Relaxed structures from a DFT study of Li on Ga's site next to O on N's site in GaN (P63mc)

They can include metastable forms and reference structures, such as a clean host or a free molecule. Learned potentials proposed many of the starting structures, and made any amorphous part.

A periodic cell (Ga77LiN77O, net moment 1 μB), relaxed in HSE06:
156
Lattice="11.1438 -2.7574 5.1846 -1.592 -8.2721 10.3692 6.3679 -5.5148 -10.3692" pbc="T T T"
N 7.956 -6.43 -8.435
Ga 6.36 -7.36 -7.779
N 6.371 -7.352 -5.83
N 9.549 -7.351 -5.828
N 12.735 -7.356 -5.825
N 4.78 -4.593 -5.829
Ga 6.373 -9.192 -5.182
Ga 9.552 -9.193 -5.18
Ga 4.777 -6.434 -5.186
Ga 7.96 -6.442 -5.176
Ga 11.142 -6.441 -5.182
N 6.368 -9.188 -3.237
N 9.554 -9.192 -3.235
N 12.736 -9.191 -3.231
N 15.919 -9.192 -3.233
N 4.777 -6.431 -3.234
N 7.961 -6.436 -3.229
N 11.144 -6.434 -3.231
N 3.185 -3.676 -3.232
N 6.37 -3.678 -3.23
Ga 4.783 -10.1 -2.598
Ga 11.14 -10.113 -2.587
Ga 14.323 -10.112 -2.591
Ga 6.367 -7.354 -2.586
Ga 9.553 -7.36 -2.584
Ga 12.734 -7.356 -2.592
Ga 15.91 -7.356 -2.595
Ga 4.777 -4.596 -2.593
Ga 7.961 -4.598 -2.591
Ga 7.961 -10.099 -2.545
O 6.253 -12.933 -0.683
N 4.783 -10.117 -0.642
N 7.949 -10.051 -0.64
N 11.147 -10.11 -0.637
N 14.332 -10.107 -0.639
N 3.183 -7.353 -0.64
N 12.741 -7.353 -0.639
N 6.353 -7.335 -0.636
N 9.563 -7.345 -0.635
N 4.77 -4.589 -0.639
N 7.964 -4.601 -0.639
N 11.148 -4.592 -0.638
N 3.18 -1.827 -0.643
Li 7.948 -11.955 -0.242
Ga 11.115 -11.962 -0.016
Ga 4.731 -11.928 -0.004
Ga 14.329 -11.947 -0.002
Ga 3.188 -9.188 -0.003
Ga 6.396 -9.192 -0.011
Ga 9.527 -9.213 -0.016
Ga 12.73 -9.196 -0.003
Ga 4.772 -6.427 -0.001
Ga 7.962 -6.443 -0.007
Ga 11.145 -6.436 -0.004
Ga 14.328 -6.435 -0.002
Ga 3.184 -3.672 -0.003
Ga 6.372 -3.683 -0.003
Ga 9.551 -3.679 -0.004
Ga 1.587 -0.966 -0.003
N 4.777 -11.952 1.934
N 9.557 -14.718 1.954
N 11.157 -11.947 1.953
N 14.334 -11.947 1.954
N 3.185 -9.193 1.952
N 6.36 -9.18 1.954
N 9.561 -9.183 1.953
N 12.737 -9.19 1.954
N 1.591 -6.434 1.954
N 4.768 -6.429 1.954
N 7.96 -6.436 1.952
N 11.148 -6.431 1.953
N 3.179 -3.672 1.951
N 6.368 -3.684 1.953
N 9.55 -3.678 1.953
N 7.963 -11.947 2.195
Ga 6.322 -12.894 2.607
Ga 9.61 -12.897 2.592
Ga 12.745 -12.866 2.586
Ga 4.78 -10.103 2.59
Ga 11.145 -10.11 2.588
Ga 14.33 -10.107 2.589
Ga 7.962 -10.045 2.592
Ga 3.182 -7.351 2.595
Ga 12.738 -7.354 2.59
Ga 6.361 -7.342 2.59
Ga 9.556 -7.349 2.586
Ga 1.593 -4.598 2.595
Ga 4.772 -4.593 2.592
Ga 7.958 -4.601 2.589
Ga 11.139 -4.599 2.587
Ga 3.19 -1.837 2.59
Ga 6.372 -1.848 2.587
N 14.321 -15.63 4.542
N 12.74 -12.868 4.545
N 1.594 -10.11 4.546
N 4.777 -10.112 4.541
N 11.145 -10.109 4.547
N 3.182 -7.351 4.548
N 6.365 -7.351 4.545
N 9.55 -7.352 4.544
N 12.736 -7.351 4.546
N 1.595 -4.598 4.547
N 4.774 -4.594 4.544
N 7.958 -4.598 4.544
N 11.136 -4.598 4.543
N 6.363 -12.871 4.552
N 9.56 -12.871 4.552
N 7.959 -10.103 4.552
Ga 12.725 -14.705 5.181
Ga 4.77 -11.943 5.192
Ga 7.964 -11.947 5.181
Ga 11.151 -11.944 5.187
Ga 3.185 -9.188 5.187
Ga 6.362 -9.185 5.189
Ga 9.557 -9.189 5.188
Ga 12.737 -9.191 5.183
Ga 1.598 -6.43 5.202
Ga 4.773 -6.432 5.19
Ga 7.956 -6.436 5.185
Ga 11.14 -6.443 5.183
Ga 6.365 -3.68 5.185
Ga 9.543 -3.681 5.184
N 12.735 -14.705 7.135
N 7.96 -11.949 7.135
N 11.145 -11.947 7.141
N 3.186 -9.195 7.132
N 6.366 -9.19 7.14
N 9.553 -9.192 7.142
N 4.775 -6.432 7.135
N 7.96 -6.434 7.138
N 11.144 -6.436 7.137
N 1.588 -6.436 7.165
Ga -0.005 -7.355 7.718
Ga 9.552 -12.869 7.776
Ga 12.737 -12.867 7.776
Ga 1.602 -10.111 7.771
Ga 4.774 -10.109 7.784
Ga 7.957 -10.11 7.777
Ga 11.145 -10.108 7.782
Ga 3.194 -7.358 7.824
Ga 9.549 -7.353 7.778
Ga 6.363 -7.349 7.784
N 4.784 -10.131 9.733
N 7.962 -10.111 9.732
N 11.147 -10.108 9.741
N 3.23 -7.392 9.729
N 9.558 -7.352 9.731
N 6.383 -7.35 9.734
Ga 11.146 -11.951 10.364
Ga 3.196 -9.167 10.358
Ga 6.363 -9.187 10.361
Ga 9.549 -9.188 10.363
N 11.143 -11.951 12.33
N 6.367 -9.192 12.321
N 9.548 -9.191 12.331
Ga 7.952 -10.114 12.954

A periodic cell (Ga77LiN77O, charge +1, net moment 2 μB), relaxed in HSE06:
156
Lattice="11.1438 -2.7574 5.1846 -1.592 -8.2721 10.3692 6.3679 -5.5148 -10.3692" pbc="T T T"
N 7.957 -6.45 -8.421
Ga 6.365 -7.368 -7.776
N 6.366 -7.353 -5.824
N 9.554 -7.351 -5.827
N 12.736 -7.351 -5.824
N 4.779 -4.595 -5.844
Ga 6.364 -9.194 -5.183
Ga 4.771 -6.444 -5.189
Ga 7.962 -6.448 -5.187
Ga 11.145 -6.434 -5.186
N 6.363 -9.19 -3.224
N 9.552 -9.189 -3.233
N 12.738 -9.188 -3.232
N 15.921 -9.201 -3.236
N 4.772 -6.43 -3.24
N 7.961 -6.431 -3.237
N 11.146 -6.434 -3.233
N 3.183 -3.678 -3.237
N 6.366 -3.68 -3.229
Ga 4.77 -10.109 -2.591
Ga 7.963 -10.11 -2.606
Ga 11.145 -10.105 -2.594
Ga 14.32 -10.118 -2.594
Ga 9.554 -7.352 -2.596
Ga 15.874 -7.392 -2.594
Ga 6.365 -7.344 -2.606
Ga 12.737 -7.349 -2.595
Ga 4.766 -4.598 -2.589
Ga 7.964 -4.599 -2.586
N 6.366 -7.343 -0.652
N 6.371 -12.874 -0.631
N 4.775 -10.121 -0.609
N 7.966 -10.114 -0.648
N 11.144 -10.109 -0.639
N 14.326 -10.112 -0.641
N 3.188 -7.353 -0.641
N 9.55 -7.353 -0.641
N 12.739 -7.351 -0.642
N 4.776 -4.594 -0.64
N 7.957 -4.594 -0.638
N 11.138 -4.597 -0.638
N 3.185 -1.841 -0.641
Ga 4.777 -11.968 -0.063
Ga 6.372 -9.184 -0.064
Ga 14.327 -11.95 0.002
Ga 7.965 -11.949 -0.012
Ga 11.145 -11.947 -0.001
Ga 3.175 -9.182 0.045
Ga 9.555 -9.19 -0.009
Ga 12.735 -9.19 -0.003
Ga 4.771 -6.432 -0.002
Ga 7.96 -6.432 -0.007
Ga 11.144 -6.434 -0.003
Ga 14.323 -6.427 -0.003
Ga 3.182 -3.68 -0.002
Ga 6.365 -3.675 0
Ga 9.549 -3.677 0
Ga 1.592 -0.935 -0.008
O 4.786 -12.074 1.914
N 7.944 -11.956 1.949
N 9.552 -9.192 1.95
N 6.541 -9.089 1.887
N 7.964 -6.427 1.95
N 9.549 -14.708 1.95
N 11.139 -11.949 1.953
N 14.327 -11.949 1.957
N 3.166 -9.171 1.961
N 12.735 -9.192 1.95
N 1.588 -6.425 1.957
N 4.769 -6.424 1.953
N 11.142 -6.437 1.951
N 3.179 -3.678 1.951
N 6.364 -3.674 1.953
N 9.55 -3.676 1.955
Li 4.711 -10.233 2.437
Ga 6.409 -12.919 2.596
Ga 9.56 -12.878 2.592
Ga 12.736 -12.866 2.596
Ga 8.005 -10.146 2.62
Ga 11.155 -10.115 2.596
Ga 14.327 -10.111 2.595
Ga 3.181 -7.375 2.585
Ga 9.552 -7.351 2.593
Ga 12.734 -7.355 2.591
Ga 6.354 -7.292 2.608
Ga 1.589 -4.598 2.592
Ga 4.769 -4.589 2.592
Ga 7.957 -4.584 2.591
Ga 11.141 -4.599 2.589
Ga 3.19 -1.85 2.59
Ga 6.367 -1.837 2.591
N 6.364 -12.87 4.528
N 9.548 -12.866 4.543
N 12.738 -12.866 4.546
N 1.583 -10.109 4.547
N 11.148 -10.112 4.546
N 9.55 -7.355 4.545
N 12.736 -7.355 4.543
N 3.18 -7.339 4.548
N 6.367 -7.34 4.548
N 1.589 -4.588 4.549
N 4.776 -4.592 4.546
N 7.958 -4.593 4.544
N 11.142 -4.6 4.544
N 14.326 -15.628 4.554
N 7.968 -10.115 4.552
N 4.776 -10.105 4.757
Ga 12.73 -14.698 5.18
Ga 4.774 -12.004 5.198
Ga 7.963 -11.954 5.194
Ga 11.146 -11.95 5.19
Ga 3.13 -9.154 5.19
Ga 6.421 -9.154 5.197
Ga 9.569 -9.189 5.192
Ga 12.742 -9.193 5.19
Ga 1.585 -6.425 5.18
Ga 4.767 -6.425 5.191
Ga 7.968 -6.425 5.187
Ga 11.146 -6.44 5.183
Ga 3.184 -3.676 5.182
Ga 6.366 -3.673 5.184
Ga 9.551 -3.687 5.178
N 12.751 -14.701 7.135
N 7.955 -11.951 7.139
N 11.136 -11.952 7.141
N 3.178 -9.188 7.145
N 6.371 -9.189 7.143
N 9.551 -9.194 7.141
N 1.59 -6.434 7.138
N 4.776 -6.431 7.142
N 7.959 -6.437 7.138
N 11.139 -6.437 7.137
Ga 9.553 -12.869 7.778
Ga 12.76 -12.846 7.771
Ga 1.586 -10.115 7.776
Ga 4.773 -10.107 7.776
Ga 7.967 -10.114 7.783
Ga 11.149 -10.113 7.776
Ga 0.002 -7.357 7.768
Ga 9.551 -7.357 7.779
Ga 3.184 -7.345 7.779
Ga 6.366 -7.345 7.783
N 4.776 -10.11 9.727
N 7.958 -10.11 9.734
N 11.141 -10.109 9.733
N 3.184 -7.353 9.732
N 6.367 -7.352 9.733
N 9.55 -7.353 9.734
Ga 11.133 -11.948 10.366
Ga 3.184 -9.194 10.365
Ga 6.366 -9.191 10.37
Ga 9.551 -9.191 10.371
N 11.14 -11.951 12.323
N 6.366 -9.19 12.325
N 9.55 -9.191 12.333
Ga 7.954 -10.111 12.956

A periodic cell (Ga77LiN77O, net moment 1 μB), relaxed in HSE06:
156
Lattice="11.1438 -2.7574 5.1846 -1.592 -8.2721 10.3692 6.3679 -5.5148 -10.3692" pbc="T T T"
N 7.959 -6.442 -8.419
Ga 6.368 -7.363 -7.775
N 6.369 -7.355 -5.823
N 9.553 -7.352 -5.825
N 12.737 -7.353 -5.824
N 4.789 -4.592 -5.839
Ga 6.368 -9.195 -5.184
Ga 4.78 -6.43 -5.189
Ga 7.959 -6.435 -5.185
Ga 11.144 -6.434 -5.186
N 6.365 -9.192 -3.225
N 9.555 -9.191 -3.233
N 12.739 -9.189 -3.231
N 15.922 -9.198 -3.234
N 4.775 -6.432 -3.239
N 7.965 -6.434 -3.234
N 11.147 -6.435 -3.231
N 3.186 -3.679 -3.236
N 6.368 -3.689 -3.222
Ga 4.771 -10.11 -2.594
Ga 7.965 -10.114 -2.606
Ga 11.147 -10.11 -2.595
Ga 14.324 -10.117 -2.592
Ga 9.555 -7.353 -2.594
Ga 15.881 -7.383 -2.585
Ga 6.368 -7.345 -2.606
Ga 12.741 -7.347 -2.595
Ga 4.778 -4.595 -2.592
Ga 7.956 -4.596 -2.588
N 3.189 -7.349 -0.65
N 6.367 -7.346 -0.652
N 6.369 -12.871 -0.631
N 4.773 -10.12 -0.621
N 7.966 -10.113 -0.65
N 11.146 -10.108 -0.64
N 14.331 -10.109 -0.64
N 9.553 -7.354 -0.638
N 12.742 -7.351 -0.641
N 4.776 -4.595 -0.637
N 7.962 -4.597 -0.633
N 11.145 -4.597 -0.635
N 3.185 -1.84 -0.641
Ga 6.365 -9.189 -0.06
Ga 4.775 -11.959 -0.05
Ga 7.965 -11.948 -0.01
Ga 11.145 -11.948 -0.004
Ga 14.329 -11.949 -0.001
Ga 3.169 -9.182 0.038
Ga 9.555 -9.192 -0.005
Ga 12.739 -9.189 -0.004
Ga 4.771 -6.434 -0.001
Ga 7.96 -6.434 -0.002
Ga 11.148 -6.434 -0.002
Ga 14.335 -6.424 -0.008
Ga 3.184 -3.679 -0.003
Ga 6.368 -3.675 -0.004
Ga 9.555 -3.678 0
Ga 1.595 -0.93 -0.006
N 9.55 -14.707 1.95
O 4.781 -12.079 1.904
N 7.943 -11.953 1.95
N 3.141 -9.164 1.928
N 12.737 -9.192 1.949
N 6.562 -9.08 1.879
N 11.138 -11.948 1.951
N 14.328 -11.949 1.954
N 9.558 -9.194 1.953
N 1.59 -6.422 1.957
N 4.771 -6.427 1.953
N 7.965 -6.429 1.954
N 11.144 -6.438 1.953
N 3.181 -3.675 1.953
N 6.366 -3.676 1.954
N 9.553 -3.677 1.957
Ga 6.399 -12.903 2.606
Ga 9.556 -12.875 2.592
Ga 12.734 -12.868 2.59
Li 4.629 -10.209 2.635
Ga 8.001 -10.141 2.63
Ga 11.156 -10.113 2.597
Ga 14.33 -10.109 2.591
Ga 3.183 -7.39 2.586
Ga 9.554 -7.353 2.596
Ga 12.74 -7.354 2.59
Ga 6.353 -7.299 2.622
Ga 1.591 -4.599 2.594
Ga 4.77 -4.594 2.592
Ga 7.959 -4.587 2.593
Ga 11.146 -4.599 2.589
Ga 3.189 -1.846 2.591
Ga 6.368 -1.838 2.589
N 6.363 -12.87 4.535
N 9.549 -12.868 4.543
N 12.732 -12.87 4.534
N 1.595 -10.108 4.545
N 11.149 -10.111 4.547
N 3.186 -7.35 4.547
N 9.553 -7.355 4.548
N 12.737 -7.354 4.544
N 4.778 -4.594 4.547
N 7.961 -4.596 4.547
N 11.144 -4.598 4.546
N 14.327 -15.627 4.552
N 4.794 -10.116 4.588
N 7.97 -10.114 4.559
N 6.37 -7.348 4.556
N 1.592 -4.595 4.551
Ga 12.731 -14.698 5.179
Ga 7.958 -11.951 5.193
Ga 11.147 -11.951 5.19
Ga 4.782 -11.911 5.182
Ga 3.222 -9.207 5.158
Ga 6.343 -9.207 5.177
Ga 9.559 -9.192 5.194
Ga 12.744 -9.194 5.192
Ga 1.599 -6.442 5.178
Ga 4.769 -6.437 5.187
Ga 7.961 -6.437 5.189
Ga 11.147 -6.439 5.184
Ga 3.185 -3.677 5.182
Ga 6.367 -3.677 5.184
Ga 9.552 -3.685 5.181
N 12.751 -14.702 7.132
N 7.955 -11.953 7.142
N 11.13 -11.954 7.139
N 3.181 -9.189 7.14
N 6.38 -9.187 7.149
N 9.555 -9.193 7.144
N 1.592 -6.436 7.138
N 4.778 -6.432 7.142
N 7.963 -6.435 7.142
N 11.142 -6.434 7.139
Ga 9.551 -12.867 7.779
Ga 12.763 -12.841 7.769
Ga 1.599 -10.11 7.769
Ga 4.778 -10.11 7.758
Ga 7.961 -10.11 7.778
Ga 11.152 -10.114 7.774
Ga 0.005 -7.357 7.769
Ga 3.186 -7.359 7.771
Ga 6.37 -7.357 7.777
Ga 9.554 -7.357 7.779
N 4.778 -10.111 9.725
N 7.963 -10.112 9.736
N 11.145 -10.111 9.732
N 3.184 -7.352 9.731
N 6.37 -7.35 9.734
N 9.553 -7.354 9.734
Ga 11.154 -11.952 10.364
Ga 3.187 -9.194 10.36
Ga 6.368 -9.193 10.363
Ga 9.555 -9.195 10.368
N 11.143 -11.951 12.324
N 6.367 -9.193 12.32
N 9.552 -9.192 12.33
Ga 7.957 -10.111 12.955

A periodic cell (Ga77LiN77O, charge -1), relaxed in HSE06:
156
Lattice="11.1438 -2.7574 5.1846 -1.592 -8.2721 10.3692 6.3679 -5.5148 -10.3692" pbc="T T T"
N 7.954 -6.426 -8.429
Ga 6.369 -7.349 -7.778
N 6.369 -7.353 -5.827
N 9.548 -7.351 -5.828
N 12.735 -7.357 -5.823
N 4.776 -4.594 -5.825
Ga 6.372 -9.192 -5.184
Ga 9.552 -9.189 -5.184
Ga 4.777 -6.434 -5.185
Ga 7.959 -6.433 -5.179
Ga 11.142 -6.431 -5.187
N 6.364 -9.19 -3.242
N 9.556 -9.193 -3.242
N 12.737 -9.192 -3.231
N 15.917 -9.193 -3.232
N 4.776 -6.433 -3.231
N 7.96 -6.44 -3.226
N 11.144 -6.437 -3.229
N 3.182 -3.676 -3.231
N 6.366 -3.677 -3.227
Ga 4.782 -10.103 -2.596
Ga 11.138 -10.114 -2.588
Ga 14.324 -10.112 -2.591
Ga 6.368 -7.359 -2.584
Ga 9.552 -7.364 -2.583
Ga 12.734 -7.355 -2.591
Ga 15.923 -7.354 -2.593
Ga 4.776 -4.595 -2.592
Ga 7.961 -4.598 -2.596
Ga 7.962 -10.104 -2.546
O 6.235 -12.942 -0.694
N 7.953 -10.039 -0.661
N 4.784 -10.119 -0.642
N 11.148 -10.109 -0.639
N 14.331 -10.108 -0.637
N 3.183 -7.354 -0.639
N 12.74 -7.353 -0.637
N 6.351 -7.337 -0.635
N 9.565 -7.344 -0.634
N 4.769 -4.589 -0.638
N 7.963 -4.602 -0.639
N 11.148 -4.592 -0.638
N 3.178 -1.824 -0.643
Ga 11.107 -11.965 -0.011
Ga 4.742 -11.931 0.007
Li 8.001 -11.925 0.009
Ga 14.328 -11.949 0
Ga 3.19 -9.193 -0.003
Ga 6.405 -9.203 -0.006
Ga 9.52 -9.218 -0.011
Ga 12.726 -9.197 -0.001
Ga 4.773 -6.429 0.001
Ga 7.961 -6.446 -0.007
Ga 11.144 -6.435 -0.002
Ga 14.328 -6.435 -0.001
Ga 3.184 -3.667 -0.002
Ga 6.371 -3.681 -0.002
Ga 9.55 -3.679 -0.005
Ga 1.59 -0.954 0.007
N 4.778 -11.956 1.941
N 9.554 -14.711 1.956
N 7.952 -11.953 2.024
N 11.147 -11.95 1.956
N 14.329 -11.949 1.957
N 3.186 -9.193 1.952
N 6.365 -9.186 1.956
N 9.553 -9.19 1.956
N 12.736 -9.191 1.956
N 1.591 -6.434 1.953
N 4.772 -6.43 1.955
N 7.959 -6.435 1.952
N 11.145 -6.432 1.956
N 3.18 -3.672 1.951
N 6.369 -3.68 1.954
N 9.551 -3.678 1.953
Ga 12.727 -12.864 2.587
Ga 6.403 -12.847 2.589
Ga 9.52 -12.849 2.568
Ga 4.787 -10.11 2.586
Ga 7.959 -10.146 2.568
Ga 11.135 -10.116 2.583
Ga 14.327 -10.11 2.59
Ga 3.184 -7.353 2.591
Ga 6.367 -7.358 2.588
Ga 9.549 -7.364 2.586
Ga 12.735 -7.355 2.59
Ga 1.593 -4.595 2.592
Ga 4.774 -4.593 2.59
Ga 7.957 -4.601 2.589
Ga 11.14 -4.599 2.59
Ga 3.189 -1.827 2.586
Ga 6.362 -1.835 2.587
N 14.322 -15.629 4.545
N 12.741 -12.869 4.547
N 1.593 -10.11 4.545
N 4.776 -10.113 4.541
N 11.144 -10.11 4.547
N 3.182 -7.352 4.544
N 6.365 -7.35 4.544
N 9.551 -7.352 4.546
N 12.736 -7.351 4.547
N 1.595 -4.597 4.543
N 4.775 -4.594 4.54
N 7.958 -4.597 4.545
N 11.138 -4.598 4.546
N 6.355 -12.876 4.56
N 9.562 -12.874 4.556
N 7.958 -10.099 4.556
Ga 12.727 -14.705 5.183
Ga 11.142 -11.951 5.181
Ga 4.778 -11.949 5.189
Ga 7.961 -11.948 5.16
Ga 3.188 -9.191 5.184
Ga 6.37 -9.191 5.183
Ga 9.547 -9.194 5.181
Ga 12.733 -9.194 5.181
Ga 1.597 -6.431 5.197
Ga 4.775 -6.432 5.186
Ga 7.956 -6.438 5.184
Ga 11.139 -6.441 5.184
Ga 6.364 -3.678 5.184
Ga 9.545 -3.68 5.185
N 12.736 -14.707 7.138
N 7.959 -11.949 7.133
N 11.146 -11.947 7.141
N 3.183 -9.196 7.126
N 6.363 -9.189 7.141
N 9.553 -9.191 7.142
N 4.776 -6.43 7.127
N 7.959 -6.435 7.138
N 11.143 -6.433 7.138
N 1.588 -6.436 7.151
Ga 0.003 -7.35 7.733
Ga 9.549 -12.868 7.771
Ga 12.737 -12.868 7.775
Ga 1.601 -10.107 7.772
Ga 4.771 -10.107 7.785
Ga 7.956 -10.112 7.771
Ga 11.144 -10.109 7.778
Ga 3.189 -7.354 7.823
Ga 9.549 -7.353 7.777
Ga 6.358 -7.349 7.785
N 4.782 -10.13 9.734
N 7.961 -10.111 9.731
N 11.147 -10.108 9.736
N 3.242 -7.394 9.708
N 9.557 -7.353 9.731
N 6.385 -7.349 9.734
Ga 11.146 -11.949 10.364
Ga 3.192 -9.153 10.363
Ga 6.36 -9.187 10.361
Ga 9.549 -9.189 10.364
N 11.143 -11.949 12.329
N 6.368 -9.192 12.322
N 9.55 -9.192 12.329
Ga 7.953 -10.111 12.957
